| Compound | Symmetry | Case | Method | Result |
|---|---|---|---|---|
| InB2N3 | Cm | - | HSE06@PBE | computed band gap 3.49 eV |
| BiSbI3Br3 | - | ultrathin sheet | PET-OMAD-S+D3(BJ) (machine-learned potential) | formation energy -0.73 eV/atom |
| Ti2MoWS8 | Pm, #6 | - | r2SCAN+D3(BJ) | formation energy -1.20 eV/atom |
| Sc3AlN4 | P-43m, #215 | - | LDA | highest zone-centre vibration of the computed cell 642.7 cm⁻¹; energy of mixing from AlN and ScN in the F-43m structure 70.69 meV/atom |
| HfAgGe | I4/mmm | neutral Hf interstitial, 30-atom cell, from the pure elements | PET-OMat-S (machine-learned potential) | formation energy 3.08 eV |
| Al3In3Ga2P2As6 | Pm | - | PET-OMat-S (machine-learned potential) | longitudinal speed of sound in a polycrystal 4.876 km/s; transverse speed of sound in a polycrystal 2.772 km/s; elastic Debye temperature 314.0 K |
| r-TiAl2 | - | - | PBE | formation energy -0.44 eV/atom |
| Mg3Zn2O5 | C2/m, #12 | - | LDA | shortest distance between two atoms 2.067 Å |